Calculated properties

Tl3FeCl5 (Fmmm) by HSE06 (remark: doubtful) -> computed largest gap near E$_F$ 2.994 eV
MoNbS$_6$Ti, two-dimensional (2D) nanosheet by PET-MAD-S 1.6 (machine-learned potential) -> E$_f$ -1.2 eV per atom
NiCuAl3 (P3m1), neutral Cu-on-Al antisite (next to 6 Al, 3 Cu and 3 Ni), 30-atom cell by vdW-DF-C09 -> average DOS within approximately ±0.4 eV of the Fermi level 0.219 states/eV per atom
MgO$_3$V (Cmcm, no. 63), (010) slab, film 5.1 angstroms in thickness by r2SCAN -> IP 5.1 eV
Au$_2$Co$_2$NiPt$_3$ (P$\bar{1}$, no. 2) by PBEsol -> unit-cell parameter a 2.744 Å, lattice parameter b 4.652 Å, c-axis length 9.340 Å, mass density 17.17 g/cc, average distance from each atom to its closest neighbor 2.552 Å, mean Au–neighbor distance (12 nearest neighbors) 2.789 Å
Ge$_4$NbTa (C2/m, no. 12) by PBEsol -> average volume per atom 16 Å3/atom
CdCsInP$_2$ (C2/m, no. 12), point defect Se$_\text{P}$ (3-fold site), 1 out of 12 by r2SCAN (remark: doubtful) -> energy of substitution -0.7 eV
Co$_2$Fe$_{13}$Ni (P4/mmm, no. 123) by MS-PBEl -> average DOS within approximately ±0.4 eV of the Fermi level 0.608 states/eV per atom, spin polarisation in the vicinity of the Fermi level -20.84 %, max. atomic spin moment m$_s$ 2.711 μB
Au$_2$EuGe$_2$SrZn$_4$ (Amm2, no. 38) by PBEsol -> average DOS within approximately ±0.4 eV of the Fermi level 0.914 states/eV per atom, spin polarisation in the vicinity of the Fermi level 65.63 %, isotropic shear modulus μ (Hill approximation) 36.21 GPa, VRH Young's modulus 94.20 GPa, highest phonon frequency at q = 0 for the cell used in the calculation 225.1 cm^-1, max. atomic spin moment m$_s$ 6.741 μB
Al$_3$CuNi$_2$ (P4/mmm, no. 123), (110) slab, film 6.1 angstroms in thickness by LDA -> average DOS within approximately ±0.2 eV of the Fermi level 0.433 states/eV per atom
Ir$_3$Ni$_3$Zr$_2$ (Pmmm, no. 47), point defect Fe$_\text{Ir}$ (site 3 of 3), 16.7% Fe-doped by LDA -> average DOS within approximately ±0.4 eV of the Fermi level 0.880 states/eV per atom, spin polarisation in the vicinity of the Fermi level -18.35 %, net μ$_{spin}$ per cell 3.204 μB, max. atomic spin moment m$_s$ 2.147 μB
In2GaAlO6 (P1), neutral O vacancy (next to 1 Al and 2 Ga), 30-atom cell, from the pure elements by MACE-MPA-0 (machine-learned potential) -> defect formation energy 4.6 eV
Au$_2$Ba$_7$In$_2$ (C2/m, no. 12) by PBEsol (remark: doubtful: the average over energy may be far from the value at the Fermi level itself, and can even change the other way) -> average DOS within approximately ±0.4 eV of the Fermi level 1.012 states/eV per atom
CoSnZn, film, in (100) orientation,, film thickness ~10 Å, plane indexed on the ordered lattice, Fe replacing the outermost Co atoms by HSE06 (remark: doubtful: the cells may be in different spin or electronic states, so their differences needn't come from the stated change) -> net spin moment 0.6 μ_B/atom
Mn$_3$Mo$_2$V (P4/mmm, no. 123) by r2SCAN (remark: doubtful: the cells may be in different spin or electronic states, so their differences needn't come from the stated change) -> average volume per atom 14 Å3/atom
Cr3Si-type AlNb$_3$, point defect Ga$_\text{Al}$, 12.5% Ga-doped by PBEsol (remark: doubtful: the cells may differ in a second way, such as a distortion that only some of them made, so their differences needn't come from the stated change) -> average DOS within approximately ±0.4 eV of the Fermi level 1.244 states/eV per atom
C$_5$Si$_7$ (Pm, no. 6), neutral point defect Li$_\text{i}$, carbon-rich, 24 atoms/cell by HSE06 (remark: doubtful: it includes the strain energy of another functional's geometry) -> defect formation energy 0.4 eV
Ca6SiGeO2 (Fm-3m) by PBEsol -> Debye temperature (elastic) 503.8 K
Ca$_3$Ga$_9$Zn$_2$ (C2/m, no. 12), point defect Ta$_\text{Ca}$ (12-fold site), 1 out of 6 by PBEsol -> average DOS within approximately ±0.4 eV of the Fermi level 0.323 states/eV per atom
HfZr2NbZn8 (Cm), neutral Zn-on-Zr antisite (next to 1 Hf, 12 Zn and 3 Zr), 36-atom cell by HSE06 -> average DOS within approximately ±0.4 eV of the Fermi level 0.590 states/eV per atom
BaSrCrO4 (P21/m), (010) surface, 11.5 Å film by HISS -> max. atomic spin moment m$_s$ 1.636 μB
Cs2LaAgI6 (P-3m1) by PBEsol -> m$_e$* 0.63 m0
GeILa (P$\bar{3}$m1, no. 164), neutral point defect v$_\text{Ge}$, cell size N$_{atoms}$ = 24 by rev-vdW-DF2 (remark: doubtful) -> average DOS within approximately ±0.4 eV of the Fermi level 0.366 states/eV per atom
AuGaTe$_3$ (P$\bar{1}$, no. 2), (010) slab, film 6.4 angstroms in thickness by HSE06 -> IP 4.8 eV
L12 Cu$_3$Pd (Pm$\bar{3}$m, no. 221), point defect Au$_\text{Cu}$, 16.7% Au-doped by MS-PBEl -> average DOS within approximately ±0.4 eV of the Fermi level 0.355 states/eV per atom
Cd$_2$O$_7$Ta$_2$ (C2/m, no. 12) by PBEsol -> E$_f$ -2.2 eV per atom
FeGa$_2$Ni (P4/mmm, no. 123), point defect Zn$_\text{Ga}$, 1 out of 16 by r2SCAN -> average DOS within approximately ±0.4 eV of the Fermi level 0.442 states/eV per atom
PdTe$_8$TiZr$_2$ (Pm, no. 6) by TM (remark: doubtful: it includes the strain energy of another functional's geometry) -> E$_f$ -0.7 eV per atom
Sc2Ti2Ni8AlGa3 (Cm) by r2SCAN -> mean Al–neighbor distance (6 nearest neighbors) 2.405 Å, mean Ga–neighbor distance (6 nearest neighbors) 2.409 Å
Pd$_6$SbY (P4/mmm, no. 123), point defect In$_\text{Sb}$, 1 out of 4 by PET-OMat-S (machine-learned potential) -> energy of substitution -0.5 eV
AlAs$_5$Ga$_5$P (Cm, no. 8) by HSE06 -> computed largest gap near E$_F$ 1.648 eV, computed HOMO-LUMO energy gap ΔE$_{HL}$ 1.648 eV
As$_3$B$_6$PSb$_2$ (P3m1, no. 156), neutral point defect v$_\text{As}$ (site 3 of 3), 48-site supercell, all Δμ = 0 relative to the elemental phases by SevenNet-0 (machine-learned potential) -> defect formation energy 4.0 eV